CeB4O6(OH)2Cl [Cc] by r²SCAN+U and HSE06 -> largest longitudinal e 0.22 C/m², largest longitudinal d 2.7 pC/N, largest shear d 4.8 pC/N, size of hydrostatic d 1.2 pC/N, largest longitudinal g 42.4 mV m/N, largest thickness coupling k2 0.7 %